Si7Ge4Sn3 (space group Cm), neutral Sn vacancy (next to 3 Si and 1 Sn), 42-atom cell by r²SCAN -> mean outward shift of the defect site's first shell of neighbours -0.480 Å, largest shift of a host atom 0.691 Å